Computed values

[rVV10] tetradymite-type Bi2Te2Se, uniaxial [1-100] strain of +1.5%, laterally clamped (remark: doubtful: the gap is so narrow that the bands may be crossed or inverted): theoretical band gap = 0.04 eV [measured: unstrained Bi2Te2Se (R-3m): band gap 0.3 eV]